| Compound | Space group | Case | Theory | Bulk resistivity × MFP, basal plane [10⁻¹⁶ Ω m²] | ρλ along the c-axis [10⁻¹⁶ Ω m²] |
|---|---|---|---|---|---|
| PtZn | P4/mmm | on the lattice of NiZn | DFT-PBE | 11.95 | 6.844 |